At the LC-ωPBE-D3(BJ)/SMD//B3LYP-D4 level, the aqueous cleavage of the Ge-S bond of Ge(OH)3-SGeH3 (a cluster model of sulfur-passivated germanium) by HF (3 additional explicit H₂O, etchant at 1 mol L⁻¹, associative reaction path) (remark: this method missed its lab check; the change with temperature is unreliable) shows a log10 of the Eyring rate per bond in s⁻¹ (80 °C, 1 mol/L of etchant) of 0.9.

At the ωB97M-V/C-PCM//B3LYP-D4 level, the aqueous cleavage of the Si-N bond of SiF3-NHSi(CH3)3 (a cluster model of SiCN) by HF with H3O⁺ (3 further explicit waters, etchant at 1 mol/L, its parts already together, associative path) (remark: this method missed its lab check; the change with temperature is unreliable; another path, with a much lower barrier, may be taken instead; ωB97M-V's Si-N barriers are far below those from measured etch rates) shows a log10 of the Eyring rate per bond in s⁻¹ (80 °C, 1 mol/L of preassociated etchant) of 2.9.

At the r2SCAN-D4/SMD//B3LYP-D4 level, Si–N bond cleavage by aqueous OH⁻ in the silicon nitride cluster model SiF$_3$-N(SiH$_3$)$_2$ (associative path, 1 extra explicit water, 1 M etchant) (remark: this method missed its lab check; the change with temperature is unreliable; with so few waters the barrier may be far off; ωB97M-V's Si-N barriers are far below those from measured etch rates) shows a log10 of the Eyring rate per bond in s⁻¹ (80 °C, 1 mol/L of etchant) of 0.7.

At the PBE0-D3(BJ)/SMD//B3LYP-D4 level, the breaking of the Ga-O bond by aqueous F⁻ in gallium silicate modeled as the cluster Ga(OH)$_2$(H$_2$O)-OSi(OH)$_3$ (explicit solvation by 3 further H2O, 1 mol dm⁻³ etchant, mechanism in which the metal first coordinates the new ligand) (remark: this method missed its lab check; the change with temperature is unreliable; the metal has fewer neighbors than in many solids, so may react far more easily than its film; the metal may hold too few waters; ωB97M-V's barriers on metals are below measured ones; forms with a further bridge, which can be much lower, were left out) shows a log10 of the Eyring rate per bond in s⁻¹ (80 °C, 1 mol/L of etchant) of 5.1.